Simulation summary

Calculations on TiNbO4 [Pnc2] with DFT-PBEsol yield an a-axis length of 5.027 Å, a b of 4.662 Å, a c-axis lattice parameter of 5.588 Å, a ρ of 5.193 g/cm^3, an average nearest-neighbor distance of 1.937 Å and a shortest nearest-neighbor distance of 1.928 Å.

Calculations on a (110)-oriented Fe2CoNi surface [Pmmm] (8.1 Å thick) with DFT-PBEsol yield an average nearest-neighbor distance of 2.435 Å, a vertical distance between the film's topmost and bottommost nuclei of 6.051 Å and a shortest nearest-neighbor distance of 2.424 Å.

Calculations on the (110) face of indium antimonide (InSb) (13.8 Å thick) with DFT-PBEsol yield an ionization energy of 4.53 eV. In the lab, it shows an ionisation energy of 4.77 eV (single crystal, (110) face, photoelectric threshold).

With SevenNet-l3i5+D3(BJ) (machine-learned potential), we obtain for a 2D form of HfSnPt2S8 a mixing energy relative to isostructural HfPtS4 and SnPtS4 sheets of 6.332 meV atom⁻¹.